{"formula": "Au₂InAsTe₄", "sg": "P1, triclinic", "xc": "HLE17", "remark": "doubtful", "hole mass (harmonic mean over directions) [m_e]": 0.458}